Calculated properties

Formula  Space group  expt.  Theory  Remark  Bulk modulus B [GPa]
BaCa₅ intermetallic  C2/m, No. 12  -  PBE  -  15
AlB₃Sb₂As₂  Pm, No. 6  -  MACE-MPA-0 (machine-learned potential)  -  87
NiCuAl₂ intermetallic  Cm, No. 8  -  PET-OMat-S (machine-learned potential)  -  134
Au  -  bulk modulus = 166 GPa (298 K)  PBE  -  140
platinum palladium silicide PtPdSi₂  Pmc2₁, No. 26  -  LDA  -  192
magnesium aluminum boride MgAl₃B₈  P6/mmm, No. 191  -  PET-MAD-S 1.6 (machine-learned potential)  -  172
NiAgIn  P3m1  -  MACE-MPA-0 (machine-learned potential)  -  102
TeSe₈  P1, No. 1  -  SevenNet-l3i5+D3(BJ) (machine-learned potential)  doubtful: it relaxed to a cell whose proportions differ from the given one's by over 8%  30